First-principles data

Calculations on Ba4TiTa3O12 (space group P4/mmm) with PBEsol yield a crystallographic density Dx of 8.32 g/cm³, an energy relative to competing phases of 2 meV per atom and a DOS at EF of 0.22 per eV per atom. With r2SCAN+rVV10, we obtain for Bi2CuInO6 (space group P1) a ΔEf of -1.26 eV per atom. Calculations on Sr3Ge10 (space group R-3m, #166) with r2SCAN+rVV10 yield a volume per atom of 24.4 Å^3/atom. Calculations on Mg3Co2Ru (0001) (space group P-3m1, #164) with r2SCAN yield a work function Φ of 3.46 eV.